Computed values

1. SiO2 on Si(001) (model 3), Si dangling bond (backed by three Si, a centre of the Pb family) with added CH3 near the interface, 0.9 Å into the Si from interface 1: HSE06 (remark: one site in one model; the site was built around H, so may be tight; a lower structure may be missing; its depth differs with its charge; not checked against measurements) passivation reaction energy (negative if exothermic) exchanging atoms with graphite and H2 molecules (Fermi level at mid-gap of Si) -1.83 eV, energy of the passivation reaction consuming CH4 and liberating 1/2 H2, for a Fermi level in the middle of the Si gap (negative values exothermic) -0.46 eV